single gas-phase pair of neutral Y and Zr atoms, lowest-energy state found, with respect to the isolated atoms
functional: scalar-relativistic Hartree-Fock
remark: not checked against measurements
V(r = 0.7 Å): 778.7 eV
V(r = 0.8 Å): 493.1 eV
V(r = 0.9 Å): 318.7 eV
V(r = 1 Å): 208.6 eV
V(r = 1.1 Å): 137.6 eV
V(r = 1.2 Å): 90.62 eV

single gas-phase pair of neutral Cl and Y atoms, lowest-energy state found, with respect to the isolated atoms
functional: scalar-relativistic LDA
remark: not checked against measurements
V(r = 1.8 Å): -1.341 eV
V(r = 2 Å): -4.637 eV
V(r = 2.2 Å): -5.821 eV

single gas-phase pair of neutral B and Pb atoms, lowest-energy state found, with respect to the isolated atoms
functional: scalar-relativistic ωB97M-V
remark: not checked against measurements
V(r = 0.2 Å): 6523.0 eV
V(r = 0.25 Å): 4060.2 eV
V(r = 0.3 Å): 2679.8 eV
V(r = 0.35 Å): 1825.0 eV
V(r = 0.4 Å): 1283.3 eV
V(r = 0.45 Å): 931.3 eV

single gas-phase pair of neutral Ga and Re atoms, lowest-energy state found, with respect to the isolated atoms
functional: scalar-relativistic MP2
remark: not checked against measurements; lacks spin-orbit coupling, which matters here
V(r = 1 Å): 174.1 eV
V(r = 1.1 Å): 109.7 eV
V(r = 1.2 Å): 70.14 eV
V(r = 1.3 Å): 45.54 eV
V(r = 1.5 Å): 18.49 eV
V(r = 1.6 Å): 11.37 eV

single gas-phase pair of neutral Si and Rb atoms, lowest-energy state found, with respect to the isolated atoms
functional: scalar-relativistic PBE0
remark: not checked against measurements
V(r = 1.1 Å): 77.18 eV
V(r = 1.2 Å): 52.62 eV
V(r = 1.3 Å): 35.77 eV
V(r = 1.4 Å): 24.36 eV
V(r = 1.5 Å): 16.69 eV
V(r = 1.6 Å): 11.51 eV

an isolated pair of neutral As and Ta atoms, lowest electronic state found, relative to the separate atoms
functional: scalar-relativistic PBE0
remark: not checked against measurements
V(r = 0.8 Å): 481.5 eV
V(r = 0.9 Å): 294.7 eV

single gas-phase pair of neutral As and Cs atoms, lowest-energy state found, with respect to the isolated atoms
functional: scalar-relativistic Hartree-Fock
remark: not checked against measurements
V(r = 0.3 Å): 10607.3 eV
V(r = 0.35 Å): 7217.1 eV
V(r = 0.4 Å): 5020.5 eV
V(r = 0.45 Å): 3538.8 eV
V(r = 0.5 Å): 2581.5 eV
V(r = 0.6 Å): 1477.3 eV

single gas-phase pair of neutral C and Ar atoms, lowest-energy state found, with respect to the isolated atoms
functional: scalar-relativistic CCSD(T)
remark: not checked against measurements
V(r = 0.8 Å): 74.88 eV
V(r = 0.9 Å): 44.82 eV
V(r = 1 Å): 27.01 eV
V(r = 1.1 Å): 16.53 eV
V(r = 1.2 Å): 10.36 eV
V(r = 1.3 Å): 6.690 eV

single gas-phase pair of neutral Rb and Hf atoms, lowest-energy state found, with respect to the isolated atoms
functional: scalar-relativistic Hartree-Fock
remark: not checked against measurements
V(r = 0.8 Å): 558.0 eV
V(r = 0.9 Å): 351.5 eV
V(r = 1 Å): 228.2 eV

single gas-phase pair of neutral Li and Ir atoms, lowest-energy state found, with respect to the isolated atoms
functional: scalar-relativistic PBE0
remark: not checked against measurements; lacks spin-orbit coupling, which matters here
V(r = 0.7 Å): 120.5 eV
V(r = 0.8 Å): 71.66 eV
V(r = 0.9 Å): 42.90 eV
V(r = 1 Å): 25.83 eV
V(r = 1.1 Å): 15.76 eV
V(r = 1.2 Å): 9.863 eV

an isolated pair of neutral Cr and Ni atoms, lowest electronic state found, relative to the separate atoms
functional: scalar-relativistic LDA
remark: not checked against measurements
V(r = 2 Å): -2.662 eV

an isolated pair of neutral C and K atoms, lowest electronic state found, relative to the separate atoms
functional: scalar-relativistic LDA
remark: not checked against measurements
V(r = 0.35 Å): 784.9 eV
V(r = 0.4 Å): 564.3 eV
V(r = 0.45 Å): 420.7 eV
V(r = 0.5 Å): 323.5 eV
V(r = 0.6 Å): 199.9 eV
V(r = 0.7 Å): 120.0 eV

an isolated pair of neutral Be and B atoms, lowest electronic state found, relative to the separate atoms
functional: scalar-relativistic MP2
remark: not checked against measurements
V(r = 1.2 Å): 3.832 eV
V(r = 1.3 Å): 1.791 eV
V(r = 1.4 Å): 0.527 eV
V(r = 1.5 Å): -0.188 eV

single gas-phase pair of neutral Ca and Mn atoms, lowest-energy state found, with respect to the isolated atoms
functional: scalar-relativistic Hartree-Fock
remark: not checked against measurements
V(r = 0.2 Å): 9491.1 eV
V(r = 0.25 Å): 5924.3 eV
V(r = 0.3 Å): 3848.9 eV
V(r = 0.35 Å): 2578.4 eV
V(r = 0.4 Å): 1794.7 eV
V(r = 0.45 Å): 1298.1 eV

single gas-phase pair of neutral Ge atoms, lowest-energy state found, with respect to the isolated atoms
functional: scalar-relativistic r2SCAN
remark: not checked against measurements
V(r = 0.25 Å): 10404.0 eV
V(r = 0.3 Å): 6850.5 eV
V(r = 0.35 Å): 4514.4 eV
V(r = 0.4 Å): 3100.9 eV
V(r = 0.45 Å): 2221.4 eV
V(r = 0.5 Å): 1620.9 eV

single gas-phase pair of neutral Fe and Hf atoms, lowest-energy state found, with respect to the isolated atoms
functional: scalar-relativistic MP2
remark: not checked against measurements; lacks spin-orbit coupling, which matters here; less sure, as one determinant describes the pair poorly
V(r = 1.1 Å): 63.45 eV